hydroxylated monoclinic HfO2(-111), with 2.3 terminal OH, 2.3 bridging OH and 2.3 H2O per nm², recoil ejection of H from the surface, kick along the outward normal to the H atom, which has 1 H-O bond to the surface and is outermost, 1.31 nm² cell at 0 K, one trajectory after a recoil of 5.961 eV
functional: r²SCAN molecular dynamics
restoring force on H at 1.68 fs: 5.31 eV/Å
restoring force on H at 3.88 fs: 4.66 eV/Å
restoring force on H at 7.79 fs: 1.12 eV/Å
restoring force on H at 14.72 fs: -0.02 eV/Å
restoring force on H at 22.02 fs: 0.02 eV/Å
restoring force on H at 29.37 fs: 0.02 eV/Å

Ge at the (11-24)[1-100] symmetric tilt grain boundary in hcp Ru, one solute atom per 0.65 nm²
functional: r2SCAN
remark: this method missed its lab check
min E_seg vs. substitutional solute in bulk Ru (E_seg < 0: segregation favored): -1.04 eV

tin interstitial in amorphous SiOCN with 11% hydrogen, charge 0, mean over cells
functional: r²SCAN+rVV10 on r²SCAN geometries
remark: not checked against measurements; the glass is a bond-switching model; a lower path may be missing
overall barrier to travel 10 Å from the most stable position: 2.83 eV

the reactant complex of the gas-phase protolysis NiCl2 + CH3CH2OH → Ni(CH3CH2O)Cl + HCl, triplet
functional: ωB97X-D3(BJ)
r(H–Cl) for the bond made in the reaction: 2.74 angstrom
Mayer bond order of the H–Cl bond formed in the reaction: 0.03

reaction Mo(Cp)* → Mo* + (Cp)* on Mo/Si-terminated tetragonal MoSi2(110)
functional: optB88-vdW//rev-vdW-DF2
remark: this method puts whole depositions too far uphill
energy of reaction with all species adsorbed separately: 1.78 eV

alpha-cristobalite SiO2 (101) surface carrying 4.9 × 10¹⁴ single silanols/cm², band of the bend of SeH bonded to Hf (mixed with the torsion of OH bonded to Si; one mode per cell) at the reacting site after the step O-HfCl3* + H2Se → O-HfCl2(SeH)* + HCl (earlier: HfCl4 binds at O-H and loses Cl as HCl), 1.6 nm² cell
functional: rev-vdW-DF2
remark: not checked against measurements; the product may have lower forms; less sure, as it couples to atoms that were held
infrared band strength per cell for out-of-plane polarisation: 1.0 km/mol

In at the coincidence interface of Cu(111) with two sheets of graphene, substituting on the most open Cu site, one solute atom per 0.66 nm², matched at 12:13 surface cells, rotated by 16.1°, graphene strained by -1.5% and -1.5%
functional: r²SCAN+rVV10
remark: not checked against measurements; an idealized interface, with no sites tried inside the graphene
energy of the segregated solute minus that of the solute on a substitutional site in bulk Cu: -0.96 eV

aqueous conversion of [Ni(CH2N5)2(OH)(H2O)3]⁻ (octahedral, triplet, ligand bound by 2 ring N) to [Ni(CH2N5)2(OH)(H2O)2]⁻ (square pyramidal, triplet, ligand bound by 2 ring N), balanced by liquid water; ligand, in any protonation state: 5-aminotetrazolate
functional: LC-ωPBE-D3(BJ)/SMD//B3LYP-D4 with no outer waters
remark: not checked against measurements; a species may have a lower form
standard ΔG at 25 °C: -5.4 kJ/mol

a shorted capacitor of polar (Pca21) Hf0.5Zr0.5O2 (001) between V-ended VN(111) electrodes, 8 cation planes thick, ordered alloy, rock-salt VN strained to fit the film, abrupt single-domain model, polarization counted from cubic fluorite
functional: RPBE on r²SCAN+rVV10 geometries
remark: the same calculation in r2SCAN+rVV10 missed its lab check; includes any change in the interface's bonding
change in the interfacial barrier EC − EF on ferroelectric switching (P away from minus toward the electrode): -0.48 eV

GaSb(110) clean surface, reaction Si2H6(g) → SiH3* + SiH3* (dissociative adsorption; SiH3 goes to the Sb atom and SiH3 to the Ga atom) at two bonded surface atoms (bare Ga and bare Sb), 1.58 nm² cell
functional: RPBE//r²SCAN+rVV10
remark: not checked against measurements
adsorption energy before reaction (negative if bound): 0.25 eV
reaction energy relative to the separated reactants: 0.00 eV

amorphous Ga-Zn oxide (Ga:Zn = 5:1), O atom (neighbours Ga at 1.82 Å (which has 5 O), Zn at 1.89 Å (4 O), Zn at 1.99 Å (3 O); 2.48 Å from the defect) at an O vacancy (charge 0; the missing O was bonded to 2 Ga and 2 Zn; nearest metals Zn at 1.6 Å, Ga at 1.6 Å, Zn at 2.2 Å, Ga at 2.3 Å and Ga at 3.2 Å)
functional: r²SCAN with half a core hole
remark: such values missed their lab check; a learned potential made the glass
chemical shift of the O K absorption edge onset vs. the same atom with the defect absent: -0.41 eV
centre-of-gravity shift of the O K-edge absorption spectrum with respect to the same atom in the defect-free cell: -0.79 eV

amorphous In-Ga oxide (In:Ga = 2:1), In atom (bonded to 5 O; 3.65 Å from the defect) at an O vacancy (charge 0; the missing O was bonded to 2 In and 1 Ga; nearest metals In at 1.7 Å, Ga at 1.9 Å, In at 2.4 Å, In at 3.4 Å and In at 3.4 Å)
functional: LAK on r²SCAN geometries
remark: such values missed their lab check, which had only other elements; a learned potential made the glass; it may ionize in a larger cell
QCC C_Q for In-115: -166 MHz

ordered Hf0.5Zr0.5O2 (Pc), defect pair of a F substitutional on O and a F substitutional on O, polar orthorhombic phase, Hf and Zr in alternate (001) planes, charge +1, spin 1/2, on the O site with 1 Hf and 2 Zr at a mean 2.11 Å and the O site with 2 Hf and 1 Zr at a mean 2.11 Å, about C1 symmetry, nucleus: Zr with 7 O at 2.06 to 2.26 Å, 3.42 Å from the atom with the most spin
functional: HSE06
remark: hardly checked against measurements for such a metal; this charge is never the stable one; much of the isotropic part may be the PAW potential's error; the isotropic part is numerically unsure by about 3 MHz; the orbital term is left out, and may be large; the isotropic part lacks core polarization
smallest-magnitude principal value of the ⁹¹Zr hyperfine tensor: -13.9 MHz
⁹¹Zr hyperfine interaction tensor eigenvalue of second-largest magnitude: -17.0 MHz
A(⁹¹Zr) principal value (largest in magnitude): -17.6 MHz

non-crystalline Ga-Zn oxide of metal composition Ga:Zn = 1:1, Ga atom (with a share of the trapped electrons; neighbours O at 1.86 and 1.94 Å; H at 1.59 Å; nearest metal Zn at 2.39 Å; 1.39 Å from the defect) at an O vacancy with one H 2.4 Å away (charge -1; as H on metal; the missing O was bonded to 1 Ga and 2 Zn; the metals nearest to the vacant site are Ga at 1.4 Å, Zn at 1.6 Å, Zn at 1.7 Å, Ga at 3.3 Å and Ga at 3.4 Å)
functional: LAK ΔSCF on r²SCAN geometries
remark: not checked against measurements; a learned potential made the glass; metals trap two of the electrons; without the cell's charged background, about 0.2 eV higher per unit of positive charge
Ga 2p core-level shift (CLS) from the mean Ga binding energy in the pristine film: -0.23 eV

the reaction Rh(EtCp)(cod)* → Rh(EtCp)* + cod* on Rh(111) precovered with 5.7 CO per nm², 1.57 nm² cell, cod: 1,5-cyclooctadiene
functional: optB88-vdW//rev-vdW-DF2
remark: the same calculation in rev-vdW-DF2 missed its lab check on clean surfaces' barriers; the barrier may be too high, as the path starts above the reactants' lowest state; DFT didn't follow the whole path; the clean surface's value is doubtful
ETS(covered) − ETS(clean), both relative to the gas phase: -0.75 eV

InP, defect pair of an O substitutional on P and P on the In site, charge +1, C3v symmetry, local vibrational mode: the 5th highest of 7 found about its light atoms, in a phonon gap
functional: r2SCAN
remark: further local modes may be missing
fractional contribution of the defect's oxygen atom to the kinetic energy of the mode: 0.80
fraction of the mode's kinetic energy on an In atom 2.17 Å from the defect's O (largest fraction among 3 such atoms): 0.04
fraction of the mode's kinetic energy on an In atom 2.17 Å from the defect's O (2nd largest fraction among 3 such atoms): 0.04
fractional contribution of the defect's phosphorus atom to the kinetic energy of the mode: 0.03
KE(In)/KE(mode) for In at 2.17 Å from defect O (3rd highest ratio of 3 such atoms): 0.03
displacement angle θ relative to ⟨111⟩ (defect O): 0 °

gas-phase dissociative electron attachment e⁻ + BMe2(CH2Ph) → BMe2⁻ + CH2Ph
functional: PBE0-D3(BJ)//ωB97X-D3(BJ)
remark: not checked against measurements
thermochemical reaction threshold ΔE(0 K): 3.86 eV

C2H2 on Ir(100)
functional: detailed balance with unit sticking on r²SCAN+rVV10//rev-vdW-DF2
remark: the same calculation in rev-vdW-DF2 missed its lab check on binding energies
desorption rate constant at 200 °C, log10(k/s⁻¹): -25.2
desorption rate constant at 300 °C, log10(k/s⁻¹): -17.8
desorption rate constant at 400 °C, log10(k/s⁻¹): -12.7

bare MgO(100), ligand transfer O* + GeF4 → O-GeF3* + F*, which hands F to a top Mg atom (originally bonded to 5 O), 1.41 nm² cell
functional: r²SCAN+rVV10
remark: the saddle may be that of another motion
Bader charge of the reacting Mg atom at the transition state: 1.76 e
Bader charge of the reacting O atom at the transition state: -1.47 e
Bader charge of the reacting Ge atom at the transition state: 2.61 e
Bader charge of the reacting F atom at the transition state: -0.92 e

amorphous Ta2O5 with OH (rearranged, 4.7 HCl adsorbed per nm²), 1.27 nm² cell
functional: r²SCAN+rVV10
remark: a rebuilt layer, which a real surface needn't reach; from a provisional projection; one patch of a glass that a learned potential made; the starting surface has a lower form
pre-modification mean ICOHP of the back bonds to O that survive, at surface Ta that becomes bonded to 1 added Cl: -6.35 eV
mean ICOHP of the intact Ta–O back bonds after modification, for surface Ta bonded to 1 added Cl: -6.11 eV

an extra Co atom in amorphous Al3O3N, charge +2, Fermi level at mid-gap, mean over cells' lowest sites
functional: r2SCAN
remark: not checked against measurements; a learned potential made the glass; the glass settled further in some cells
dissolution energy relative to bulk Co: 2.31 eV
solution energy referenced to the isolated Co atom: -2.32 eV

CH2OH adsorbed on Al/Cu-terminated η2-CuAl (001) (b < c < a axis convention)
functional: rev-vdW-DF2
Bader net charge Q_ads: -0.88 e
work function change upon adsorption at one adsorbate per 1.23 nm²: -0.10 eV
largest harmonic frequency of the adsorbed species: 3265 cm-1

non-crystalline Ga-Zn oxide of metal composition Ga:Zn = 2:1, O atom (bonded to 2 Ga and 1 Zn; 3.65 Å from the defect) at interstitial H (charge -1; as H on metal; nearest metals Ga at 1.6 Å, Zn at 1.9 Å, Ga at 3.0 Å, Ga at 3.3 Å and Ga at 3.6 Å)
functional: r2SCAN
remark: not checked against measurements; a learned potential made the glass; usually not the lowest form at this charge; includes a lasting rearrangement of the glass; without the cell's charged background, about 0.2 eV higher per unit of positive charge; with the core hole its sign may differ
initial-state chemical shift of the O 1s binding energy from its mean in the defect-free film: 0.12 eV
change in the atom's initial-state O 1s binding energy on introducing the defect: -0.30 eV

layered hexagonal polymorph of AlN (kept unbuckled) containing 8.33% silicon in its cation sublattice and 8.33% carbon in its anion sublattice, stress-free, one quasi-random Al44Si4C4N44 cell
functional: r²SCAN+rVV10
mean Bader charge on Al atoms: 2.52 e
mean Bader charge on Si atoms: 3.09 e
mean Bader charge on N atoms: -2.52 e
mean Bader charge on C atoms: -3.12 e

AlH(CH3)(ads) on (Al,Ir)-terminated IrAl(110) with PF3(ads) already present at 2.9 nm⁻², 1.02 nm² cell
functional: rev-vdW-DF2
remark: a bond is so stretched that an adsorbate may be little more than its pieces
smallest bond length between Al of the adsorbate and Ir of the surface: 2.41 angstrom
shortest Al(adsorbate)–Al(surface) bond length: 2.93 angstrom
smallest bond length between H of the adsorbate and Ir of the surface: 1.64 angstrom
Al–C bond length in the adsorbate: 1.95 angstrom
C–H bond length in the adsorbate: 1.10 angstrom

a-InGaZnO (In:Ga:Zn = 3:2:1), metal with a share of the trapped electrons at an O vacancy (charge 0)
functional: LAK on r²SCAN geometries
remark: such values missed their lab check; a learned potential made the glass
mean absolute ⁶⁷Zn quadrupolar coupling constant C_Q over 5 sites where that atom is Zn: 21.3 MHz
minimum absolute nuclear quadrupole coupling constant C_Q of zinc-67 among 5 sites where that atom is zinc: 11.6 MHz
maximum absolute nuclear quadrupole coupling constant C_Q of zinc-67 among 5 sites where that atom is zinc: 27.9 MHz
1σ scatter of absolute ⁶⁷Zn C_Q values over 5 sites occupied by Zn: 6.2 MHz

MgZnSe2 (P-4m2), interstitial Cl, an ordered alloy
functional: r²SCAN+rVV10
remark: the guest may have taken a host atom's site
Bader charge of the Cl atom in charge state +1: -0.83 e

gaseous CH3I, name: iodomethane
functional: binary-encounter-Bethe (BEB) theory on G0W0 levels//ωB97X-D3(BJ)
remark: not checked against measurements
Maxwell-averaged electron ionisation rate coefficient ⟨σv⟩ at Te = 2 eV: 4.4e-16 m³/s
Maxwell-averaged electron ionisation rate coefficient ⟨σv⟩ at Te = 3 eV: 3.1e-15 m³/s
Maxwell-averaged electron ionisation rate coefficient ⟨σv⟩ at Te = 5 eV: 1.7e-14 m³/s
Maxwell-averaged electron ionisation rate coefficient ⟨σv⟩ at Te = 10 eV: 7.5e-14 m³/s

non-crystalline Ga-Zn oxide of metal composition Ga:Zn = 1:2, O atom (bonded to 1 Ga and 3 Zn at 1.84 to 2.09 Å) (the lower in coupling of 2 such), defect-free, quenched sample 5
functional: r²SCAN with semicore states
remark: such values missed their lab check; a learned potential made the glass
nuclear quadrupole coupling constant C_Q of ¹⁷O: -2.83 MHz

zircon-type ZrSiO4, defect pair of a F substitutional on O and an Y substitutional on Zr, charge 0, atom: O with 1 Si at 1.61 Å, 1 Zr at 2.20 Å and 1 Y at 2.22 Å, 2.2 Å from the defect
functional: PBEsol ΔSCF on r²SCAN geometries
remark: such values missed their lab check
O 1s BE shift vs. pristine crystal: -0.31 eV

GaP, defect pair of a Si substitutional on Ga and a Te substitutional on P, charge +1, spin 1/2, about C3v symmetry, nucleus: P with 4 Ga at 2.36 Å, 5.52 Å from the atom with the most spin, mean of 3 alike
functional: r²SCAN on HSE06 geometries
remark: this charge is never the stable one
spin density integrated over the atom's Voronoi cell: 0.012 electrons

β-Ga2O3 (C2/m), S on O's site next to a vacancy of O, charge +1, spin 1/2, on the O site with 3 Ga at a mean 1.91 Å and the O site with 3 Ga at a mean 1.91 Å, about C1 symmetry, nucleus: Ga with 5 O at 1.93 to 2.09 Å and 1 S at 2.37 Å, 4.5 Å from the atom with the most spin
functional: PBEsol on HSE06 geometries
remark: this charge is never the stable one
⁶⁹Ga quadrupole coupling constant: 6.20 MHz
spin density integrated over the atom's Voronoi cell: 0.017 electrons